{"compound": "Si dangling bond with three C back bonds near the interface of SiO₂ on 4H-SiC{0001} polar faces", "system": "0.8 Å into the 4H-SiC from interface 1, the Si face, (0001), of 4H-SiC against SiO2, total charge 0, reaction: Si• + HCl → Si-Cl + H", "method": "HISS", "remark": "one path at one site in one model; the released atom ends up bonded, not free; an end point may not be fully relaxed; the reactants have a lower arrangement; not checked against measurements", "barrier for the forward reaction [eV]": 1.55, "reaction energy ΔEr (EFS − EIS) [eV]": -1.20}